[r2SCAN+rVV10] CoNi2Ag (space group R-3m): density of states within about 0.2 eV of the Fermi level = 0.979 states/eV per atom, mean Fermi velocity = 3.689 10⁵ m/s, spin polarisation near the Fermi level = -71.02 %, largest spin moment on one atom = 2.045 μB
[PBEsol] Ni3Ge (space group P63/mmc), -1.2% uniaxial strain along [1-100]: density of states within about 0.2 eV of the Fermi level = 0.692 states/eV per atom, energy relative to the unstrained cell = 1.291 meV/atom, uniaxial stress, positive in tension = -3.057 GPa
[PBEsol] TiFeCoSi (space group F-43m), +1.5% biaxial strain in the (001) plane, other dimensions held: density of states within about 0.2 eV of the Fermi level = 0.502 states/eV per atom, mean Fermi velocity = 2.179 10⁵ m/s, spin polarisation near the Fermi level = 96.54 %, largest spin moment on one atom = 0.600 μB, energy relative to the unstrained cell = 7.967 meV/atom, mean in-plane stress, positive in tension = 7.213 GPa
[HSE06] TaW2 (space group Cmmm): density of states within about 0.2 eV of the Fermi level = 0.383 states/eV per atom
[LDA] Sc3SeS (space group P2/m): density of states within about 0.2 eV of the Fermi level = 0.882 states/eV per atom
[MGGAC] Ga2Al2N3P (space group P3m1), uniaxial [1-100] strain of +0.8%: density of states within about 0.2 eV of the Fermi level = 0.034 states/eV per atom
[HSE03] V2MoRe (space group F-43m), constrained to the V2MoCr lattice: density of states within about 0.2 eV of the Fermi level = 0.365 states/eV per atom, mean Fermi velocity = 7.415 10⁵ m/s
[BLYP] Ni3PdAg (space group C2/c): density of states within about 0.2 eV of the Fermi level = 1.457 states/eV per atom, spin polarisation near the Fermi level = -75.07 %, largest spin moment on one atom = 0.640 μB